Calculated properties

Within HSE, trigonal Ta₄W₅(101̄0) surface (No. 164) (15.7 Å thick) is found to have a N(E) within ~0.2 eV of E_F of 0.664 states/eV per atom.
Within HSE06+D3(BJ), phosphorus incorporated on the sulfur sublattice (site 1 of 4) in trigonal Hf₂ZrNbS₈ (No. 164) (1/24 substitution) is found to have a substitutional energy of 3.01 eV.